Q: What does DFT-r2SCAN give for Mn9Be5Si13 (I4mm)?
A: The volume is 10 Å³/atom.